Simulation summary

Formula  Method  Remark  IPE barrier Φ_e [eV]
SiO2/Si(110) insulator-semiconductor interface, abrupt model  r²SCAN with HSE06 band edges  the glass was annealed by switching bonds; doubtful; this method missed its lab check  3.76
SiO2/Si0.75Ge0.25(001) insulator-semiconductor interface  r²SCAN with HSE06 band edges  the glass was annealed by switching bonds; this method missed its lab check  3.40